Simulation summary

Within r2SCAN+rVV10, the band of the Si-O stretch of O bonded to Si and Y (the higher in wavenumber of 2 such; one mode per cell) at the reacting site before the step Y-O-H* + HfCl4 → Y-O-HfCl3* + HCl (earlier: YCp3 binds at O-H and loses Cp as CpH, then H2O replaces the grafted group's Cp with OH, releasing CpH (twice)) on α-cristobalite SiO2(101) with 4.9 single silanols per nm² (1.6 nm² cell) (remark: not checked against measurements; one OH had gained or lost an atom beforehand, which the equation doesn't show; noisy force constants) is found to have an infrared intensity (per cell, field normal to the surface) of 380 km/mol.
The band of the bend of CH bonded to two C and Pt (mixed with the rock of CH3 bonded to Pt; the 6th highest in wavenumber of 6 such; 3 modes per cell) at the reacting site after the step Pt(MeCp)Me3 → C9H15Pt* + H* (Pt(MeCp)Me3 dissociates at a C-H bond of the ring's methyl) on (2×2)-O/Ir(111), 0.25 ML in fcc hollow sites (1.0 nm² per periodic cell) was studied in GGA-PBEsol (remark: not checked against measurements; the product may have lower forms), where its infrared intensity (per cell, field normal to the surface) equals 7.4 km/mol.
Within GGA-PBEsol, the band of the Ge-H stretch of GeH bonded to Ge and two Si (one mode per cell) at the reacting site after the step O-H* + Hf(NMe2)4 → O-Hf(NMe2)3* + HNMe2 on Si0.5Ge0.5(100) with OH on the Si atom and H on the Ge atom of every dimer, alternating sides along the row (1.2 nm² per periodic cell) (remark: not checked against measurements; one random arrangement of the alloy; the product may have lower forms; rough, from few k-points) is found to have an infrared intensity (per cell, summed over both in-plane directions) of 110 km/mol.
Within rev-vdW-DF2, the band of the Ru-C stretch of CH3 bonded to Ru (one mode per cell) at the reacting site after the step InMe3 → InMe2* + Me* on Ru(0001), with a quarter layer of O in hcp hollows (2×2) (1.0 nm² per periodic cell) (remark: not checked against measurements; the product may have lower forms) is found to have an infrared intensity (per cell, field normal to the surface) of 2.6 km/mol.
The band of the Si-N stretch of NH bonded to C and Si (mixed with the rock of SiH2 bonded to N and O; one mode per cell) at the reacting site before the step O-H* + O-SiH2(NHtBu)* → (O)2SiH2* + tBuNH2 (earlier: SiH2(NHtBu)2 binds at O-H and loses NHtBu as tBuNH2) on InGaZnO4 (amorphous, surface OH: 6.9 nm⁻²) (1.2 nm² per periodic cell) was studied in r2SCAN+rVV10 (remark: not checked against measurements; one small patch, and a learned potential made the glass), where its infrared intensity (per cell, field normal to the surface) equals 1.4 km/mol.
The band of the O-H stretch of hydrogen-bonded OH bonded to two Hf (one mode per cell) at the reacting site before the step O-HfCl3* + H2O → O-HfCl2(OH)* + HCl (earlier: HfCl4 binds at O-H and loses Cl as HCl) on HfO2 (amorphous, surface OH: 6.7 nm⁻²) (1.2 nm² per periodic cell) was studied in GGA-PBEsol (remark: not checked against measurements; one small patch, and a learned potential made the glass; rough, from few k-points), where its infrared intensity (per cell, summed over both in-plane directions) equals 1300 km/mol.
The band of the Al-O stretch of OH bonded to Al (mixed with the motion of the slab's own bonds; the lower in wavenumber of 2 such; 8 modes per cell) on AlN(0001) slab with its topmost Al atoms present as 75% Al–OH and 25% Al–H2O (1.0 nm² per periodic cell) was studied in r2SCAN+rVV10 (remark: not checked against measurements; the slab has an unscreened polarization field; noisy force constants), where its infrared intensity (per cell, field normal to the surface) equals 7.4 km/mol.
Within rev-vdW-DF2, the band of the antisymmetric Si-N stretch of N bonded to Hf and three Si (the higher in wavenumber of 2 such; 2 modes per cell) at the reacting site after the step N-H* + HfCl4 → N-HfCl3* + HCl on amorphous Si3N4 with 4.3 NH2/nm² and 4.3 NH/nm² (1.2 nm² per periodic cell) (remark: not checked against measurements; one small patch, and a learned potential made the glass; the product may have lower forms) is found to have an infrared intensity (per cell, field normal to the surface) of 5.8 km/mol.
The band of the symmetric Mo-C stretch of CH2 bonded to C and three Mo (mixed with the skeletal bend at CH2 bonded to C and three Mo; skeletal bend at Mo bonded to C and 10 Mo; one mode per cell) at the reacting site after the step ZnEt2 → ZnEt* + Et* on pristine Mo(110) (1.1 nm² per periodic cell) was studied in GGA-PBEsol (remark: not checked against measurements; the product may have lower forms), where its infrared intensity (per cell, field normal to the surface) equals 0.0 km/mol.
Within r2SCAN+rVV10, the band of the Si-H stretch of SiH bonded to two Ge and Si (one mode per cell) at the reacting site after the step SiH2* → SiH* + H* (bridging neighbouring atoms of two dimers in one row (Ge and Ge)) on otherwise clean Si(001)-(2×1) surface (2.4 nm² per periodic cell) (remark: not checked against measurements; the product may have lower forms) is found to have an infrared intensity (per cell, field normal to the surface) of 2.9 km/mol.
The band of the skeletal bend at Al bonded to three F and three O (mixed with the motion of the slab's own bonds; Al-F stretch of F bonded to three Al; 2 modes per cell) on fluorinated α-Al2O3(1-102), with 8.2 terminal F and 8.2 bridging F per nm² (1.2 nm² per periodic cell) was studied in rev-vdW-DF2 (remark: not checked against measurements; less sure, as it couples to atoms that were held), where its infrared intensity (per cell, field normal to the surface) equals 0.3 km/mol.
Within GGA-PBEsol, the band of the torsion of SH bonded to Ge (one mode per cell) at the reacting site after the step S-H* + Hf(NMe2)4 → S-Hf(NMe2)3* + HNMe2 on 2×1-reconstructed (100) face of germanium with each row consisting of identically oriented SH–Ge–Ge–H dimers (1.3 nm² per periodic cell) (remark: not checked against measurements; the product may have lower forms) is found to have an infrared intensity (per cell, field normal to the surface) of 5.5 km/mol.